DFT results

[r2SCAN+rVV10] V2GaC (0001)/silicon carbide (110) (F-43m) interface: closest atomic contact across the interface = 2.09 angstrom, interface dipole potential step ΔV = 0.05 eV
[HSE06 hybrid DFT] As in place of Si at the interface of NiSi2(110) on Si(110), 1.59×10¹⁴ per cm² (remark: a nearly equal site gives another shift; an idealized interface; the same calculation in r2SCAN failed its lab check): total energy with the impurity replacing Si in the interior of Si minus that with it at the main interface site = 0.61 eV, E(Si site, 3rd atomic layer of Si) − E(main interface site) = 0.33 eV, energy at the substitutional site in the second Si atomic layer relative to the main interface site = 0.00 eV, relative energy E_rel on a lattice site in the 1st atomic plane of Si (main interface site taken as zero) = 0.06 eV, ΔE (substituting for Si in bulk NiSi2, relative to the main interface site) = 0.76 eV
[r2SCAN meta-GGA] NiPt on a zirconia substrate (remark: a learned potential made the glass; this method failed a lab check: effective work function on HfO₂): metal gate effective work function = 4.825 eV
[HSE06 + SOC] interface of In0.1875Ga0.8125As0.4375Sb0.5625 with ZnSe0.25Te0.75, (110) orientation, at the in-plane lattice constant of GaSb: valence band step from the second layer to the first layer = 0.684 eV, calculated E_g(first layer) = 0.161 eV, calculated E_g(second layer) = 1.607 eV